Simulation summary

r²SCAN+rVV10 run on a free-standing (112) film of 8 cation layers cut from tetragonal (P42/nmc) HfO2, indexed on a 3.6 × 3.6 × 5.2 Å cell, with 3 HCl taken up on each face per 36 Å² cell (remark: not checked against measurements; it may have no barrier to the lower form; sensitive to the arrangement of H; only metastable) finished: cation layer 1–2 spacing change vs. bulk (layer 1 on the higher-E_vac side) = -2.0 %, cation layer 2–3 spacing change vs. bulk (layer 1 on the higher-E_vac side) = -0.6 %, cation layer 3–4 spacing change vs. bulk (layer 1 on the higher-E_vac side) = 1.0 %, cation layer 4–5 spacing change vs. bulk (layer 1 on the higher-E_vac side) = -0.8 %, cation layer 5–6 spacing change vs. bulk (layer 1 on the higher-E_vac side) = 0.7 %, cation layer 6–7 spacing change vs. bulk (layer 1 on the higher-E_vac side) = 2.0 %
r²SCAN+rVV10 run on Ge(100)-(2×1):H,OH with one of each on every dimer and all OH along the same edge of the row, surface Ge atom (bonded to 3 Ge, and to Cl of the adsorbate; 1.7 Å below the adsorbate-free surface's top heavy atom) beside reacted HCl (split into Cl (on Ge) and H2O (with OH from the slab, with no bond to the surface)), coverage 0.78 per nm² (remark: other products may be lower) finished: minimum Ge–Ge bond length = 2.44 Å, longest Ge–Ge bond = 2.50 Å, d(Ge–Cl_ads) = 2.23 Å
HSE06 on r²SCAN geometries run on crystalline InGaZnO₄ (R3m) at a substitutional La doping level of 1.4×10²¹/cm³ (Zn-site fraction 11.1%), crystal with Ga and Zn in separate layers, periodic array of neutral dopants, at the undoped r2SCAN lattice, no spin-orbit coupling (remark: not checked against measurements) finished: VBM shift upon doping, with host-core alignment = -0.172 eV, unfolded spectral weight of the valence band maximum = 72 %, La contribution to the valence band maximum = 0.3 %, shift of the conduction band minimum on doping, referenced to the host atomic cores = -0.110 eV, retained spectral weight at the conduction band minimum (CBM) = 95 %, La share of the CB edge = 0.8 %
r²SCAN on r²SCAN+rVV10 geometries run on Cl:Si₀.₅Ge₀.₅(100)-(2×1) with both atoms of every dimer singly Cl-terminated, O atom (in O3Ru; bonded to Ru) of reacted RuO4 (split into O2Ru (on Ge and Si), O (on Ge and Si) and O (on Si)), coverage 0.82 per nm² (remark: one random arrangement of the alloy; other products may be lower) finished: O Bader charge (ground state) = -0.57 e
optB88-vdW//rev-vdW-DF2 run on reaction Ru(dmpd)2* + H* → Ru(dmpd)* + Hdmpd* on Ru(0001) precovered with 5.0 H per nm², 1.59 nm² cell, Hdmpd: 2,4-dimethyl-1,3-pentadiene, dmpd: 2,4-dimethylpentadienyl (remark: the same calculation in rev-vdW-DF2 missed its lab check on clean surfaces' barriers; the search may have missed a lower arrangement of the layer; only an estimate, as no saddle converged) finished: activation barrier with respect to the separately adsorbed reactants = 0.72 eV
r²SCAN+rVV10 with HSE06 band edges run on ordered GeSe₀.₇₅S₀.₂₅ [P1̄], Te at the S position, an ordered alloy, with the pure elements as reservoirs (remark: not checked against measurements) finished: formation energy (E_F = E_g/2) = 0.65 eV, stable charge state q at midgap E_F = 0.00 e
r²SCAN-D4/SMD//B3LYP-D4 with 12 explicit outer waters run on the aqueous equilibrium [Ce(H2O)8]³⁺ + C5H8NO2⁻ ⇌ [Ce(C5H8NO2)(H2O)7]²⁺ + H2O, ligand, in any protonation state: L-prolinate (remark: the same calculation in ωB97M-V/SMD missed its lab check; the method's mean absolute error on like measurements is 2.9 log units; Ce's f orbital was held fixed, which can move it by several kJ/mol) finished: log₁₀ K_bind (25 °C) = 4.1
LAK ΔSCF on r²SCAN geometries run on a-In₂O₃, metal atom (of those within 4 Å) whose 1s level changes most at interstitial H (charge +1) (remark: not checked against measurements; a learned potential made the glass; some sites aren't minima in HSE06; some sites include a lasting rearrangement of the glass) finished: dispersion (1 s.d.) of indium 3d core-level shifts among the 29 such sites occupied by indium = 0.24 eV
HISS run on interstitial O near the SiO₂/4H-SiC interfaces on both polar faces (model 3), 1.0 Å into the amorphous SiO2 from interface 1, the Si face, (0001), of 4H-SiC against SiO2, bonded to 2 Si at charge 0, bonded to 2 Si at charge -2 (remark: one site in one model; one charge is only metastable; the defect moves or rebonds away from this site; the same calculation in HSE06 missed its lab check) finished: ε(0/-2) − E_VBM, 4H-SiC = 4.08 eV
PBE0-D3(BJ)/SMD//B3LYP-D4 run on H₂O₂-mediated oxidation of the silicon model compound SiH(SiH₃)₂–H at the Si–H bond in aqueous solution, 4 further explicit waters, etchant at 1 mol/L, an alternative to the lowest path found, one-step oxidation (remark: this method missed its lab check) finished: overall free-energy barrier ΔG‡ (25 °C, largest climb from the reactants or any earlier minimum) = 142.0 kJ mol⁻¹
binary-encounter-Bethe (BEB) theory on G0W0 levels//ωB97X-D3(BJ) run on gaseous InH2I, name: dihydridoiodoindium (remark: not checked against measurements) finished: electron-impact ionization rate constant (Maxwellian EEDF, T_e = 2 eV) = 5.8e-16 m³/s, electron-impact ionization rate constant (Maxwellian EEDF, T_e = 3 eV) = 4.1e-15 m³/s, electron-impact ionization rate constant (Maxwellian EEDF, T_e = 5 eV) = 2.2e-14 m³/s, electron-impact ionization rate constant (Maxwellian EEDF, T_e = 10 eV) = 9.6e-14 m³/s
r²SCAN+rVV10 run on W(CO)₆ on free-standing monolayer MoS₂ with 1/16 of the top-layer S atoms removed, coverage 0.72 per nm², intact (remark: at best metastable, as a reacted form is lower in r2SCAN+rVV10) finished: net Bader charge of the adsorbate = -0.03 e, change in vacuum level on adsorption = -0.04 eV
ωB97M-V//r²SCAN+rVV10 run on F-covered monoclinic HfO₂(1̄11), 18.3 F atoms/nm², reaction Hf(DME)* + 4 F* → Hf vacancy + HfF4(DME)(g) (DME = 1,2-dimethoxyethane) at a top Hf atom (originally bonded to 6 F; already out on the surface, 6.3 Å from its lattice site), in a rebuilt form of the surface, 1.31 nm² cell (remark: not checked against measurements; includes a rearrangement of the surface; the surface has many rebuilt forms, and lower ones may exist; the surface is metastable, as it has a lower form) finished: ΔE_des of the etch product = 3.72 eV
ωB97M-V/SMD//B3LYP-D4 with 12 explicit outer waters and a learned potential's vibrations run on the aqueous conversion of [VO(C4H4O6)(H2O)3] (octahedral, doublet, ligand bound by 1 alcohol O and 1 carboxyl O, protonated at alcohol O and carboxyl O) to [VO(C4H4O6)(H2O)2] (trigonal bipyramidal, doublet, ligand bound by 1 alcohol O and 1 carboxyl O, protonated at alcohol O and carboxyl O), balanced by liquid water; ligand, in any protonation state: L-tartrate (remark: not checked against measurements; unsure by about 10 kJ/mol) finished: change in standard Gibbs free energy at 25 °C = 10.0 kJ mol⁻¹
LAK with a full core hole on r²SCAN geometries run on amorphous In-Ga-Zn-O (In:Ga:Zn = 2:3:1), O atom (neighbours Ga at 1.83 Å (which has 4 O), In at 2.12 Å (4 O), In at 2.13 Å (4 O); 2.69 Å from the defect) at an O vacancy (charge 0; the missing O was bonded to 3 In; nearest metals In at 1.4 Å, In at 2.1 Å, In at 2.2 Å, Ga at 3.1 Å and Zn at 3.3 Å), 1 eV broadening, energy scale calibrated to ZnO's measured peak (remark: not checked against measurements; a learned potential made the glass) finished: O K-edge absorption cross section at the 1st of 4 peaks = 0.51 Mb, O K-edge absorption cross section at the 2nd of 4 peaks = 0.90 Mb, photoabsorption cross-section σ at the 3rd of 4 O K-edge peaks = 0.85 Mb, O K-edge XAS peak cross-section (peak 4 of 4) = 0.36 Mb
r²SCAN on HSE06 geometries run on monoclinic zirconia [P2₁/c], Cr at the Zr position, charge +1, spin 1/2, about C1 symmetry, nucleus: O with 1 Cr at 1.78 Å and 2 Zr at 2.16 to 2.21 Å, 1.78 Å from the atom with the most spin finished: oxygen-17 quadrupole coupling constant (QCC) = -3.53 MHz, Voronoi spin population of the atom = 0.023 electrons
HSE06-D3//r²SCAN+rVV10 run on MoO₂Cl₂ on AlN(101̄0) with every top Al capped by one OH and every top N capped by one H, coverage 1.08 per nm², intact (remark: not checked against measurements; the surface is metastable, as it has a lower form) finished: adsorption energy (negative if bound) = -1.73 eV
transition-state theory on r²SCAN+rVV10 run on amorphous GeSe2, reaction Ge-Se + HCl → Ge-Cl + H-Se of one molecule with one Ge-Se bond, at one 2.36 Å bond picked as typical, with the attacked Ge bonded to 4 Se, and the leaving Se to 2 Ge at an angle of 102° to the bond (remark: not checked against measurements; a learned potential made the glass; no tunnelling or back reaction) finished: log10 of the pre-exponential factor in s⁻¹ at 900 °C, including the zero-point contribution = 13.2
r²SCAN-D4//ωB97X-D3(BJ) run on gas-phase protolysis TaH3Cp2 + HI → TaH2Cp2I + H2 (remark: the same calculation in ωB97M-V missed its lab check on transition metals' reaction enthalpies) finished: ΔH_rxn at 298 K = -95.4 kJ mol⁻¹
HSE06 run on silicon carbodiimide nitride (Si₂CN₄) [Aea2], Ca at the Si position (remark: the carriers may be the host's own; a charge may not be stable; the host's gap may be too narrow) finished: (4+/+) CTL above the VBM = 0.56 eV, (4+/+) CTL below the CBM = 5.23 eV
transition-state theory on PBEsol run on a single Ni adatom at a B step (with a triangular microfacet) of Zr(0001) (remark: the same calculation in r2SCAN+rVV10 missed its lab check on barriers; the adatom is metastable, as it's lower once it enters or rearranges the surface) finished: per-path rate constant for hopping along the foot of the step at 25 °C = 9.4e+10 s⁻¹
HSE06 run on tetragonal (P42/nmc) phase of ZrO₂ with cation-site Al on 3.12% of cation sites and anion-site H on 1.56% of anion sites, stress-free, one quasi-random Zr31AlO63H cell (remark: not checked against measurements) finished: shortest axis of the pseudocubic unit cell = 5.063 Å, middle pseudocubic lattice parameter = 5.063 Å, longest edge of the pseudocubic cell = 5.195 Å
PBEsol run on single Na atom adsorbed on Rh(110) (remark: the same calculation in r2SCAN+rVV10 missed its lab check on barriers) finished: adatom migration barrier for hopping in the most favourable direction = 0.102 eV, adatom migration barrier for hopping in the second most favorable direction = 0.446 eV
r²SCAN molecular dynamics run on bare Cu(100) surface, recoil ejection of Cu from the surface, kick 25° from the outward normal at a random open azimuth to the Cu atom, which has 8 Cu-Cu bonds to the surface and is outermost, 1.01 nm² cell at 0 K (remark: this method missed its lab check on differences between elements' cohesive energies; may be off, as the trajectory didn't conserve energy well; a weaker kick sends it skimming sideways, and might free it in the end; from the kinematics of one elastic head-on hit from behind, so not a sputtering threshold) finished: He ion energy required to give the threshold recoil in a head-on elastic collision = 29.7 eV, Ne ion energy required to give the threshold recoil in a head-on elastic collision = 9.04 eV, Ar ion energy required to give the threshold recoil in a head-on elastic collision = 6.98 eV, Kr ion energy required to give the threshold recoil in a head-on elastic collision = 6.74 eV, Xe ion energy required to give the threshold recoil in a head-on elastic collision = 7.53 eV, minimum electron kinetic energy needed to reach the recoil threshold = 165 keV
PBEsol run on diffusive transport of molybdenum along the Rh(111)/TiN(111) coincidence interface (TiN terminated by Ti), matched at 16:13 surface cells, rotated by 13.9°, TiN strained by -0.4% and -0.4% (remark: the same calculation in r2SCAN missed its lab check; an idealized interface; metastable, as the host can rebuild around the defect) finished: ΔE(Mo_Rh–V_Rh) vs. the lowest-energy Mo configuration there = 1.51 eV
HSE06 on r²SCAN geometries run on amorphous In-Ga oxide (In:Ga = 1:1), Ga atom (neighbours O at 1.84, 1.85, 1.90 and 2.11 Å; H at 1.76 Å; nearest metal Ga at 2.88 Å; 1.76 Å from the defect) at interstitial H (charge -1; as H on metal; nearest metals Ga at 1.8 Å, In at 1.9 Å, In at 3.0 Å, In at 3.6 Å and In at 3.7 Å) (remark: such values missed their lab check; a learned potential made the glass; usually not the lowest form at this charge; includes a lasting rearrangement of the glass) finished: nuclear quadrupole coupling constant C_Q of ⁷¹Ga = -18.1 MHz, quadrupole asymmetry parameter η = 0.74
r²SCAN+rVV10 run on a-SiO₂ (4.1 OH/nm²), band of the Si-O stretch of O bonded to Hf and Si (one mode per cell) at the reacting site before the step O-H* + O-Hf(OH)3* → (O)2Hf(OH)2* + H2O (earlier: HfCl4 binds at O-H and loses Cl as HCl, then H2O replaces the grafted group's Cl with OH, releasing HCl (three times)), 1.5 nm² cell (remark: not checked against measurements; one small patch, and a learned potential made the glass) finished: infrared intensity I_⊥ (per cell, field perpendicular to the surface plane) = 250 km/mol
HSE06 run on zinc-blende gallium phosphide [F4̄3m], defect pair of Mg at the Ga position and a P vacancy, charge -1, spin 1/2, about Cs symmetry, nucleus: Ga with 4 P at 2.36 to 2.37 Å, 3.98 Å from the atom with the most spin finished: Voronoi spin population of the atom = 0.015 electrons, spin-up minus spin-down s occupation in the atom's PAW sphere = 0.005 electrons, integrated p spin density inside the atomic PAW sphere = 0.007 electrons, d-projected spin magnetization within the atom's PAW sphere = 0.002 electrons
HISS run on Ga dangling bond (backed by three As) with added OH near the interface of HfO2 on GaAs(110), 0.9 Å into the GaAs from interface 2, the lower (110) face of GaAs against HfO2 (remark: one site in one model; shallow levels aren't counted; a lower structure may be missing; the passivant also bonds to other atoms) finished: stable charge state q for E_F anywhere in the GaAs band gap = 0.00 e
r²SCAN+rVV10 with HSE06 band edges run on BiSbTe₃ [P2/m], Pt at the Bi position, an ordered alloy (remark: an unsure finite-size correction; spin-orbit coupling matters here, and is left out; less sure for a partly filled d or f shell; a charge may not be stable; this method missed its lab check) finished: (+/0) CTL above the VBM = 0.36 eV, donor ionization energy (+/0) = 0.24 eV, acceptor ionization energy (0/−) = 0.44 eV, (0/−) CTL below the CBM = 0.17 eV
PBEsol run on Mo [Im-3m], Cr on Mo's site at the ⟨100⟩ edge dislocation, Burgers vector ⟨100⟩, line along ⟨011⟩, glide plane (011), one defect per 8.9 Å of line finished: Cr nearest-neighbour distance in bulk = 2.68 Å, Löwdin charge of Cr in the bulk = 0.32 e
LAK on r²SCAN geometries run on amorphous InGaO_x (In/Ga = 2/1), O atom (bonded to 2 In and 1 Ga; 2.86 Å from the defect) at interstitial H (charge -1; as a hydroxyl; nearest metals In at 2.5 Å, Ga at 2.6 Å, In at 2.6 Å, In at 2.7 Å and In at 3.3 Å) (remark: such values missed their lab check; a learned potential made the glass; metals trap two of the electrons, and in HSE06 such forms are almost never as stable as charge +1) finished: ¹⁷O C_Q = 4.05 MHz